DFT results

* hexagonal AgZn5 (P-62m): r²SCAN+rVV10 density 8.42 g/cm³, energy above competing phases -9 meV/atom, cohesive energy 1.97 eV/atom, states at Fermi level 0.14 per eV per atom
* Mg3(BO3)2 (Pnnm): r2SCAN density 3.10 g/cm³, energy above competing phases -11 meV/atom, cohesive energy 6.03 eV/atom [measured: density = 3.099 g/cm³ (kotoite, calculated from X-ray cell)]